* reaction Ti(N(CH3)2)2* → Ti(CH3NCH2)(N(CH3)2)* + H* on Al-terminated γ-TiAl(110): harmonic transition-state theory on r2SCAN+rVV10//rev-vdW-DF2 (remark: the same calculation in rev-vdW-DF2 missed its lab check on barriers; the energy of spin polarization is rev-vdW-DF2's; the barrier may be too low, as DFT didn't follow the whole path; the slab's lower magnetic state isn't used) log10 of the forward rate constant in s⁻¹ (200 °C) 7.9, log10 of the forward rate constant in s⁻¹ (300 °C) 8.8, log10 of the forward rate constant in s⁻¹ (400 °C) 9.4
* the reaction SiI* + H* → HI* + Si* on Ni-terminated δ-Ni2Si(100) (axes b < a < c): harmonic transition-state theory on optB88-vdW//rev-vdW-DF2 (remark: the same calculation in rev-vdW-DF2 missed its lab check on barriers; a bond is so stretched that an adsorbate may be little more than its pieces; a lower path, on which other bonds change too, may exist) log10 of the forward rate constant in s⁻¹ (200 °C, per site at unit coverages) 0.5, log10 of the forward rate constant in s⁻¹ (300 °C, per site at unit coverages) 2.6, log10 of the forward rate constant in s⁻¹ (400 °C, per site at unit coverages) 4.1
* MoO2(CH3)Cl* → MoO2Cl* + CH3* on Mo(321): harmonic transition-state theory on rev-vdW-DF2 (remark: this method missed its lab check on barriers; the barrier may be too low, as DFT didn't follow the whole path) log10 of the forward rate constant in s⁻¹ (200 °C) 10.4, log10 of the forward rate constant in s⁻¹ (300 °C) 10.8, log10 of the forward rate constant in s⁻¹ (400 °C) 11.0, log10 of the backward rate constant in s⁻¹ (300 °C, per site at unit coverages) 4.9
* reaction Co(CH2CHCH2)* + H* → Co* + CH3CHCH2* on Co/Si-terminated CoSi(100): harmonic transition-state theory on r2SCAN+rVV10//rev-vdW-DF2 (remark: the same calculation in rev-vdW-DF2 missed its lab check on barriers; the energy of spin polarization is rev-vdW-DF2's; may be too high, as its change with spin is borrowed; the saddle is only one stage's, and another may be higher; DFT didn't follow the whole path; the saddle is mainly another motion than the bond's breaking; the slab's lower magnetic state isn't used) log10 of the forward rate constant in s⁻¹ (200 °C, per site at unit coverages) -0.6, log10 of the forward rate constant in s⁻¹ (300 °C, per site at unit coverages) 1.8, log10 of the forward rate constant in s⁻¹ (400 °C, per site at unit coverages) 3.4, log10 of the backward rate constant in s⁻¹ (300 °C, per site at unit coverages) 8.6
* reaction Si2* → 2 Si* on Si-terminated C54-TiSi2(111): harmonic transition-state theory on r2SCAN+rVV10//rev-vdW-DF2 (remark: the same calculation in rev-vdW-DF2 missed its lab check on barriers; the saddle has no imaginary mode on a rigid slab; the surface itself rearranges) log10 of the forward rate constant in s⁻¹ (200 °C) 6.2, log10 of the forward rate constant in s⁻¹ (300 °C) 7.4, log10 of the forward rate constant in s⁻¹ (400 °C) 8.2
* the reaction PH* → H* + P* on Al/Ir-terminated IrAl(110): harmonic transition-state theory on r2SCAN+rVV10//rev-vdW-DF2 (remark: the same calculation in rev-vdW-DF2 missed its lab check on barriers; the saddle is mainly another motion than the bond's breaking) log10 of the forward rate constant in s⁻¹ (200 °C) 7.7, log10 of the forward rate constant in s⁻¹ (300 °C) 8.7, log10 of the forward rate constant in s⁻¹ (400 °C) 9.4, log10 of the backward rate constant in s⁻¹ (300 °C, per site at unit coverages) 2.5
* bond scission of adsorbed Ta(CH2)(CH3) that gives Ta(CH3)* and CH2* on the Si-terminated (10-12) surface of TaSi2: harmonic transition-state theory on rev-vdW-DF2 (remark: this method missed its lab check on barriers) log10 of the forward rate constant in s⁻¹ (200 °C) 2.6, log10 of the forward rate constant in s⁻¹ (300 °C) 4.4, log10 of the forward rate constant in s⁻¹ (400 °C) 5.6
* CHCO* → CH* + CO* on W(110): harmonic transition-state theory on RPBE//rev-vdW-DF2 log10 of the forward rate constant in s⁻¹ (200 °C) 4.7, log10 of the forward rate constant in s⁻¹ (300 °C) 6.2, log10 of the forward rate constant in s⁻¹ (400 °C) 7.3, log10 of the backward rate constant in s⁻¹ (300 °C, per site at unit coverages) 1.8
* loss of one H atom from adsorbed RuHCl3 to the surface, forming RuCl3* and H*, on Al-terminated RuAl(100): harmonic transition-state theory on r2SCAN+rVV10//rev-vdW-DF2 (remark: the same calculation in rev-vdW-DF2 missed its lab check on barriers) log10 of the forward rate constant in s⁻¹ (200 °C) -0.7, log10 of the forward rate constant in s⁻¹ (300 °C) 1.8, log10 of the forward rate constant in s⁻¹ (400 °C) 3.6
* reaction Ir(Cp)* → Ir(cyclo[CCHCHCHCH])* + H* on Ir(111): harmonic transition-state theory on optB88-vdW//rev-vdW-DF2 (remark: the same calculation in rev-vdW-DF2 missed its lab check on barriers) log10 of the forward rate constant in s⁻¹ (200 °C) -2.6, log10 of the forward rate constant in s⁻¹ (300 °C) 0.0, log10 of the forward rate constant in s⁻¹ (400 °C) 1.8, log10 of the backward rate constant in s⁻¹ (300 °C, per site at unit coverages) 6.8
* cyclo[C(CH3)(SiI)CHCHCHCH](ad) → CH3C5H4(ad) + SiI(ad) on PtSi(011) (Si-terminated, axes b < a < c): harmonic transition-state theory on optB88-vdW//rev-vdW-DF2 (remark: the same calculation in rev-vdW-DF2 missed its lab check on barriers; the saddle is mainly another motion than the bond's breaking; further bonds break past the saddle) log10 of the forward rate constant in s⁻¹ (200 °C) 4.4, log10 of the forward rate constant in s⁻¹ (300 °C) 6.0, log10 of the forward rate constant in s⁻¹ (400 °C) 7.1, log10 of the backward rate constant in s⁻¹ (300 °C, per site at unit coverages) 4.8
* conversion of adsorbed C2H5 and adsorbed oxygen into adsorbed CH3CH and adsorbed OH on Rh(211): harmonic transition-state theory on optB88-vdW//rev-vdW-DF2 (remark: the same calculation in rev-vdW-DF2 missed its lab check on barriers) log10 of the forward rate constant in s⁻¹ (200 °C, per site at unit coverages) 0.4, log10 of the forward rate constant in s⁻¹ (300 °C, per site at unit coverages) 2.5, log10 of the forward rate constant in s⁻¹ (400 °C, per site at unit coverages) 3.9, log10 of the backward rate constant in s⁻¹ (300 °C, per site at unit coverages) -0.4